Computed values

SrCdCu4O6 in Pmm2 (+1.2% biaxial strain in the (001) plane) was studied in PBEsol, where its DOS near E<sub>F</sub> (about ±0.4 eV) equals 0.300 states/eV per atom, its total energy per atom referenced to zero strain equals 2.396 meV/atom and its avg. in-plane stress (+ = tension) equals 2.550 GPa.
BaFeRhP<sub>2</sub> in I-4m2, no. 119 was studied in r2SCAN (remark: without LO-TO splitting), where its highest optical phonon frequency at Γ equals 401 cm-1.
Within r2SCAN+rVV10, Sc2MnNiAu8 in I4/mmm is found to have a DOS near E<sub>F</sub> (about ±0.4 eV) of 0.453 states/eV per atom, a spin polarisation of the electronic states near the Fermi level of -21.44 % and a max. atomic spin moment m<sub>s</sub> of 4.289 Bohr magnetons.
Within mBEEF, Li<sub>2</sub>GaAlO<sub>4</sub> in I-4, no. 82 is found to have a cell volume per atom of 10.4 Å³ per atom.